1. amorphous Ga-Zn oxide (Ga:Zn = 1:2), O atom (bonded to 3 Zn; 3.54 Å from the defect) at an O vacancy holding one H (charge +1; as H on metal; the missing O was bonded to 1 Ga and 2 Zn; nearest metals Ga at 1.8 Å, Zn at 1.9 Å, Zn at 2.4 Å, Zn at 3.3 Å and Zn at 3.4 Å): r2SCAN (remark: such values missed their lab check; a learned potential made the glass) oxygen-17 quadrupolar coupling C_Q 4.54 MHz, EFG tensor asymmetry 0.31
2. amorphous-phase Ga₂O₃, O atom (bonded to 3 Ga; 3.59 Å from the defect) (the lower in coupling of 2 such) at interstitial H (charge -1; as a hydroxyl; nearest metals Ga at 2.4 Å, Ga at 2.5 Å, Ga at 2.7 Å, Ga at 2.9 Å and Ga at 3.2 Å): HSE06 on r²SCAN geometries (remark: such values missed their lab check; a learned potential made the glass; metals trap two of the electrons; includes a lasting rearrangement of the glass) oxygen-17 quadrupolar coupling C_Q -5.25 MHz
3. amorphous In-Ga oxide (In:Ga = 3:1), O atom (bonded to 2 In and 2 Ga; 3.80 Å from the defect) at interstitial H (charge +1; as a hydroxyl; nearest metals In at 2.5 Å, In at 2.7 Å, In at 2.9 Å, In at 3.2 Å and In at 3.3 Å): LAK on r²SCAN geometries (remark: such values missed their lab check; a learned potential made the glass) oxygen-17 quadrupolar coupling C_Q 3.16 MHz
4. amorphous InGaO_x (In/Ga = 1/2), O atom (bonded to 3 In and 1 Ga; 3.86 Å from the defect) at interstitial H (charge -1; as a hydroxyl; nearest metals Ga at 2.4 Å, In at 2.6 Å, Ga at 2.7 Å, Ga at 2.8 Å and Ga at 3.1 Å): LAK on r²SCAN geometries (remark: such values missed their lab check; a learned potential made the glass; metals trap two of the electrons, and in HSE06 such forms are almost never as stable as charge +1; includes a lasting rearrangement of the glass) oxygen-17 quadrupolar coupling C_Q 3.09 MHz
5. amorphous In-Ga-Zn oxide (In:Ga:Zn = 3:1:2), O atom (bonded to 2 In and 2 Zn; 3.78 Å from the defect) at interstitial H (charge -1; as a hydroxyl; nearest metals Zn at 2.4 Å, Zn at 2.5 Å, Ga at 2.9 Å, Ga at 3.2 Å and In at 3.3 Å): LAK on r²SCAN geometries (remark: such values missed their lab check; a learned potential made the glass; it may ionize in a larger cell; metals trap two of the electrons, and in HSE06 such forms are almost never as stable as charge +1; includes a lasting rearrangement of the glass) oxygen-17 quadrupolar coupling C_Q -1.63 MHz
6. amorphous-phase In₂O₃, O atom (bonded to 4 In; 3.31 Å from the defect) at an O vacancy with one H 2.1 Å away (charge -1; as H on metal; the missing O was bonded to 3 In; the metals nearest to the vacant site are In at 1.6 Å, In at 1.8 Å, In at 2.1 Å, In at 3.6 Å and In at 3.8 Å): LAK on r²SCAN geometries (remark: such values missed their lab check; a learned potential made the glass; it may ionize in a larger cell; metals trap two of the electrons, and in HSE06 such forms are almost never as stable as charge +1) oxygen-17 quadrupolar coupling C_Q 1.60 MHz
7. a-In–Ga–Zn–O with cation ratio In:Ga:Zn = 3:1:1, O atom (bonded to 2 In and 1 Ga; 2.83 Å from the defect) at an O vacancy (charge 0; the missing O was bonded to 1 In and 2 Ga; nearest metals In at 1.5 Å, Ga at 1.6 Å, Ga at 2.4 Å, Zn at 2.7 Å and In at 3.4 Å): r2SCAN (remark: such values missed their lab check; a learned potential made the glass) oxygen-17 quadrupolar coupling C_Q 4.32 MHz, EFG tensor asymmetry 0.71
8. amorphous InGaO_x (In/Ga = 1/5), O atom (bonded to 3 Ga; 3.05 Å from the defect) at an O vacancy holding one H (charge +1; as H on metal; the missing O was bonded to 1 In and 2 Ga; nearest metals Ga at 1.7 Å, In at 2.1 Å, Ga at 2.3 Å, Ga at 3.2 Å and Ga at 3.4 Å): HSE06 on r²SCAN geometries (remark: such values missed their lab check; a learned potential made the glass) oxygen-17 quadrupolar coupling C_Q 5.64 MHz
9. a-In–Ga–Zn–O with cation ratio In:Ga:Zn = 4:2:3, O atom (bonded to 3 In and 1 Zn; 3.73 Å from the defect) at an O vacancy with one H 3.5 Å away (charge -1; as H on metal; the missing O was bonded to 3 In and 1 Zn; the metals nearest to the vacant site are In at 1.9 Å, In at 2.2 Å, In at 2.2 Å, In at 2.4 Å and Zn at 2.9 Å): LAK on r²SCAN geometries (remark: such values missed their lab check; a learned potential made the glass; it may ionize in a larger cell; metals trap two of the electrons, and in HSE06 such forms are almost never as stable as charge +1) oxygen-17 quadrupolar coupling C_Q -1.62 MHz
10. amorphous GaZnO_x (Ga/Zn = 1/1), O atom (bonded to 2 Ga and 1 Zn; 2.68 Å from the defect) at interstitial H (charge -1; as H on metal; nearest metals Ga at 1.6 Å, Zn at 1.7 Å, Zn at 2.7 Å, Ga at 2.7 Å and Ga at 3.2 Å): r2SCAN (remark: such values missed their lab check; a learned potential made the glass; usually not the lowest form at this charge; includes a lasting rearrangement of the glass) oxygen-17 quadrupolar coupling C_Q 5.58 MHz, EFG tensor asymmetry 0.51
11. a-In–Ga–Zn–O with cation ratio In:Ga:Zn = 2:3:1, O atom (bonded to 1 In, 2 Ga and 1 Zn; 3.35 Å from the defect) at interstitial H (charge -1; as H on metal; nearest metals In at 1.9 Å, In at 2.0 Å, Ga at 3.0 Å, Ga at 3.2 Å and In at 3.4 Å): r2SCAN (remark: such values missed their lab check; a learned potential made the glass; the structure isn't a minimum in HSE06; usually not the lowest form at this charge) oxygen-17 quadrupolar coupling C_Q 5.06 MHz, EFG tensor asymmetry 0.46
12. amorphous In-Ga-Zn oxide (In:Ga:Zn = 1:4:1), O atom (bonded to 1 In and 2 Ga; 2.46 Å from the defect) at an O vacancy holding one H (charge -1; as H on metal; the missing O was bonded to 1 In and 2 Ga; nearest metals In at 1.8 Å, Ga at 1.8 Å, Ga at 2.4 Å, Ga at 3.2 Å and Ga at 3.3 Å): r2SCAN (remark: such values missed their lab check; a learned potential made the glass; metals trap two of the electrons, and in HSE06 such forms are almost never as stable as charge +1) oxygen-17 quadrupolar coupling C_Q 4.36 MHz, EFG tensor asymmetry 0.49